First-principles data

C5H5NO3 (space group P-1) was studied in HISS, where its calculated band gap equals 5.04 eV.
Within optB86b-vdW, C12H24N2Se2 (space group P-1) is found to have a calculated band gap of 1.47 eV.
ZnHgSSe (space group P3m1) was studied in GW (G₀W₀@HSE06), where its calculated band gap equals 1.50 eV.
Tm2PdPtAs2 (space group P-4m2) was studied in r2SCAN, where its calculated band gap equals 0.00 eV.
BaEu2Cu6Al3 (space group C2/m) (+2.4% biaxial strain in the (010) plane) was studied in HSE06, where its calculated band gap equals 0.00 eV.
LaTlS2 (space group R-3m) (lattice fixed to that of ErTlS2) was studied in HISS, where its calculated band gap equals 2.24 eV.
SbO2IF8 (space group P21/c) (at 4 GPa) was studied in HSE06+D3(BJ), where its calculated band gap equals 4.96 eV.
Ca2Ni4AgBi3 (space group P-4m2) was studied in HSE06, where its calculated band gap equals 0.00 eV.